Crystal	Functional	Remark	Result
Cr interstitial impurity inside a free-standing trigonal-prismatic (2H) MoS<sub>2</sub> monolayer	rev-vdW-DF2	the same atoms are lower as another defect; its spin or shape changed in this method; not checked against measurements	E<sub>f</sub>(q = 0), μ_Cr = μ(bcc Cr) 3.73 eV
substitutional O on the Se site in freestanding 1T-PtSe<sub>2</sub> monolayer	hybrid DFT (HSE06)	a hybrid suits the metal reservoir poorly; a lower bound, as the guest's own compounds aren't counted; not checked against measurements	E<sub>f</sub> (q = 0, Pt-rich, μ_O from O<sub>2</sub> gas) 0.03 eV; E<sub>f</sub> (q = 0, Se-rich, μ_O from O<sub>2</sub> gas) 0.80 eV
substitutional O at the Se site in a freestanding 2H-WSe<sub>2</sub> monolayer under a tensile biaxial strain of 4%	rev-vdW-DF2	a lower bound, as the guest's own compounds aren't counted; not checked against measurements	E<sub>f</sub> (q = 0, W-rich, μ_O from O<sub>2</sub> gas) -1.93 eV; E<sub>f</sub> (q = 0, Se-rich, μ_O from O<sub>2</sub> gas) -1.25 eV
free-standing h-BN monolayer with an Al adatom	hybrid DFT (HSE06)	not checked against measurements	ΔH<sub>f</sub>(q = 0) vs fcc Al 3.33 eV
vanadium on W's site in free-standing monolayer 2H-WS2	rev-vdW-DF2	not checked against measurements	neutral formation energy from bcc V and bcc W 0.07 eV
H_S in free-standing monolayer GaS	r2SCAN+rVV10	not checked against measurements	E<sub>f</sub>(q=0), references H<sub>2</sub> gas and α-S 3.40 eV
substitutional defect Fe_Se in an unsupported 2H-MoSe<sub>2</sub> sheet one monolayer thick	hybrid DFT (HSE06)	a hybrid suits the metal reservoir poorly; a lower bound, as the guest's own compounds aren't counted; not checked against measurements	E^f(q = 0) at the Mo-rich limit, Fe chemical potential set by bulk bcc Fe 2.06 eV; E^f(q = 0) at the Se-rich limit, Fe chemical potential set by bulk bcc Fe 3.21 eV
iridium-doped penta-PdSe<sub>2</sub> monolayer, iridium on the palladium site, free-standing	rev-vdW-DF2	a lower bound, as the guest's own compounds aren't counted; not checked against measurements	formation energy of the neutral defect under Se-rich conditions, with μ_Ir referenced to fcc Ir 1.08 eV; formation energy of the neutral defect under Pd-rich conditions, with μ_Ir referenced to fcc Ir 1.46 eV
a vacancy of Cl in free-standing monolayer ZrNCl (β)	hybrid DFT (HSE06)	depends on the cell's size; not checked against measurements	E<sub>form</sub> (neutral, from Cl<sub>2</sub> gas) 3.54 eV
F at the Se site of a free-standing 2H-phase Janus WSSe monolayer	r2SCAN+rVV10	not checked against measurements	E<sub>f</sub>(q = 0), F<sub>2</sub> gas and solid Se references -0.78 eV
Sn_In in free-standing monolayer InSe	hybrid DFT (HSE06)	not checked against measurements	formation energy when neutral (from α-Sn and solid In) 1.50 eV
an adatom of K on free-standing monolayer phosphorene	hybrid DFT (HSE06)	depends on the cell's size; not checked against measurements	E<sub>f</sub>(q = 0), μ_K = μ(bcc K) -0.68 eV
Br_Te in free-standing monolayer GaTe	hybrid DFT (HSE06)	not checked against measurements	neutral defect formation energy (solid bromine and solid tellurium references) 0.83 eV
substitutional H on the S site in freestanding 1T-HfS<sub>2</sub> monolayer	hybrid DFT (HSE06)	depends on the cell's size; not checked against measurements	E<sub>f</sub>(q=0), references H<sub>2</sub> gas and α-S 2.87 eV
Mo_N(inner) in freestanding 1L MoSi<sub>2</sub>N<sub>4</sub>	hybrid DFT (HSE06)	not checked against measurements	formation energy when neutral (from bcc Mo and N2 gas) 6.98 eV
Mo adsorbed on free-standing single-layer 2H-MoTe<sub>2</sub>	r2SCAN+rVV10	the same atoms are lower as another defect; not checked against measurements	E<sub>f</sub>(q = 0), μ_Mo = μ(bcc Mo) 4.94 eV; ΔE<sub>f</sub>, neutral charge state, Mo-rich conditions 4.94 eV; ΔE<sub>f</sub>, neutral charge state, Te-rich conditions 5.61 eV
N interstitial inside the layer of free-standing monolayer 1T-SnSe<sub>2</sub>	r2SCAN+rVV10	the same atoms are lower as another defect; not checked against measurements	E<sub>form</sub> (neutral, from N<sub>2</sub> gas) 2.28 eV
Rh on Pd's site in free-standing monolayer PdS2 (pentagonal)	hybrid DFT (HSE06)	a hybrid suits the metal reservoir poorly; a lower bound, as the guest's own compounds aren't counted; not checked against measurements	formation energy of the neutral defect under S-rich conditions, with μ_Rh referenced to fcc Rh -0.93 eV; formation energy of the neutral defect under Pd-rich conditions, with μ_Rh referenced to fcc Rh 0.35 eV
adatom of Sn on free-standing puckered monolayer SnSe	r2SCAN+rVV10	not checked against measurements	E<sub>form</sub> of the neutral defect relative to bulk α-Sn 1.59 eV; ΔE<sub>f</sub>, neutral charge state, Sn-rich conditions 1.59 eV; ΔE<sub>f</sub>, neutral charge state, Se-rich conditions 2.24 eV
a vacancy of S in free-standing monolayer 1T-SnS2	hybrid DFT (HSE06)	not checked against measurements	E<sub>form</sub> of the neutral defect relative to bulk α-S 1.89 eV; ΔE<sub>f</sub>, neutral charge state, Sn-rich conditions 1.21 eV; ΔE<sub>f</sub>, neutral charge state, S-rich conditions 1.89 eV